First-principles data

[DFT (r2SCAN)] V_O with 2 N substituting for 2 adjacent O, near the amorphous La2O3/amorphous SiO2 interface, z = 1.8 Å into amorphous La2O3, with z = 0 at interface 1 (remark: one site in one model; one charge is only metastable; the glass itself may hold the carrier; a lower electronic state wasn't relaxed; the defect moves or rebonds away from this site; includes a wider rearrangement of the stack; the same calculation in HSE06 missed its lab check): E_t − E_v (0/-2), a-La2O3 = 3.77 eV